Simulation summary

When HfSe6SnZr (R3) is calculated with DFT-PBEsol (remark: doubtful: it includes the strain energy of another functional's geometry), the enthalpy of formation is -0.95 eV/atom.

We ran DFT-r2SCAN on Ca3SeTe2 (Immm) and found that its lowest Γ-point phonon frequency excluding acoustic modes (imaginary reported as negative) is 78.58 cm-1.

When Al3In2Ti3 (Amm2) (fixed Mg3Ti3In2 cell) is calculated with DFT-PBEsol, the net magnetization is 0.05 Bohr magnetons per atom.

We ran MACE-MPA-0 (machine-learned potential) on Sn9Si (I-4) and found that its B_0 is 38 GPa.

When TiTaMnNi (F-43m) (+1% biaxial strain in the (001) plane, other dimensions held) is calculated with PET-MAD-S 1.6 (machine-learned potential) (remark: without LO-TO splitting), the top zone-centre optical mode is 248 cm-1.

When Al3Cu2 (P-3m1) is calculated with DFT-PBEsol, the electrical resistivity at 300 K is 7.3 μΩ-cm.

When In2S3 (R-3c) (-3% biaxial strain in the (11-20) plane, other dimensions held) is calculated with DFT-HSE06, the mean NN distance is 2.499 angstrom, the shortest center-to-vertex distance in the S coordination polyhedron is 2.495 angstrom and the maximum first-shell S–neighbour separation r_max is 2.684 angstrom.

In the lab, PbO (α, P4/nmm) shows a density of 9.13 g/cm³. We ran DFT-r2SCAN on PbO (P213) and found that its ρ_calc is 9.394 g cm⁻³, its mean NN distance is 2.266 angstrom, its cell length a is 5.404 angstrom and its ⟨d_NN⟩ (Pb site, 3-fold coordination) is 2.266 angstrom.

When Al6CuGaLa2 (P4mm) is calculated with DFT-r2SCAN, the ρ_ab (phonon-limited, 300 K) is 31.93 μΩ-cm, the ρ_ph(300 K) along c is 49.59 μΩ-cm, the electron-phonon coupling constant λ is 0.267 and the electronic mean free path ℓ at 300 K is 9.584 nm.

When F4H2K2MgZn (I4/mmm) is calculated with r2SCAN+D4, the relative permittivity ε_r (electronic contribution, averaged over directions) is 2.409, the directionally averaged long-wavelength refractive index is 1.552 and the birefringence (n_e − n_o) is 0.056.

We ran DFT-HSE06 on Ba2CoSn (R3m) and found that its enthalpy of formation is -0.38 eV/atom.

When Al3CuTa2 (R-3m) is calculated with EAM (force field) (remark: doubtful: it relaxed to a cell whose proportions differ from the given one's by over 8%), the polycrystalline shear modulus in the Voigt-Reuss-Hill approximation is 33.13 GPa, the Young's modulus (Voigt–Reuss–Hill average) is 90.77 GPa, the second-order elastic constant C11 is 154.2 GPa, the second-order elastic constant C12 is 91.31 GPa, the second-order elastic constant C13 is 93.57 GPa and the second-order elastic constant C33 is 186.5 GPa.

In the lab, HfO2 (monoclinic, P21/c) shows a refractive index of 1.88 (film, at 630 nm, sputtered 120 min, 410 nm thick, spectrophotometry). We ran G0W0+BSE on m-hafnium(IV) oxide (under +1.12% shear between [001] and [010]) and found that its real part of the complex refractive index at 589 nm with excitonic effects is 2.204.

We ran DFT-PBEsol on NiSi4Ti (R-3m) and found that its electronic DOS in a window of about ±0.2 eV centered on the Fermi energy is 0.354 states/eV per atom, its polycrystalline shear modulus in the Voigt-Reuss-Hill approximation is 80.80 GPa, its Young's modulus (Voigt–Reuss–Hill average) is 203.7 GPa, its second-order elastic constant C11 is 229.5 GPa, its second-order elastic constant C12 is 112.0 GPa and its second-order elastic constant C13 is 73.46 GPa.

When Fe7Ni (Im-3m) is calculated with DFT-r2SCAN (remark: without LO-TO splitting), the top zone-centre optical mode is 321 cm-1.

We ran DFT-r2SCAN on HfTiTaPd (P4mm) and found that its electronic DOS in a window of about ±0.2 eV centered on the Fermi energy is 0.823 states/eV per atom, its ⟨v_F⟩ is 4.213 10⁵ m/s, its ħω_p (directional average) is 5.198 eV, its ab-plane unscreened plasma frequency is 5.816 eV, its ρ_0λ averaged over transport directions is 8.673 10⁻¹⁶ Ω m² and its resistivity–mean free path product in the basal plane is 7.152 10⁻¹⁶ Ω m².

We ran DFT-r2SCAN on Cu2O4SnZn (C2/m) (remark: doubtful: two programs disagree under PBEsol) and found that its isotropic average of the lattice thermal conductivity tensor at 300 K is 11.59 W/(m·K) and its direction-averaged lattice contribution to the thermal conductivity at 300 K with every element isotopically pure is 11.81 W/(m·K).

When AgBaO2 (P4/mmm) is calculated with DFT-r2SCAN, the enthalpy of formation is -1.62 eV/atom.

We ran mBJ on LaO6PbSb (P312) (at 10 GPa) and found that its calculated energy gap is 3.73 eV.

We ran DFT-PBEsol on S6Se2Sn3Zr (R-3m) (fixed TiSn3S6Se2 cell) and found that its calculated E_g (direct) is 0.259 eV.

We ran DFT-r2SCAN on Au3LiY4 (P4/mmm) (under biaxial strain of +1.2% in the (001) plane) (remark: without LO-TO splitting) and found that its top zone-centre optical mode is 323 cm-1.

When CuHg2GaTe3S (Cm) (+1.2% biaxial strain in the (001) plane) is calculated with DFT-r2SCAN, the strain energy is 1.322 meV atom⁻¹ and the direction-averaged in-plane stress σ_ip (positive for tension) is 0.606 GPa.

When Ru3Ta (P63/mmc) is calculated with DFT-HSE06, the enthalpy of formation is -0.26 eV/atom.

In the lab, unstrained CdSe (hexagonal, P63mc) shows a band gap of 1.7 eV. When wurtzite CdSe (P63mc) (+2% uniaxial strain along [1-100]) is calculated with GW (G0W0@PBEsol), the calculated E_g (direct) is 1.168 eV.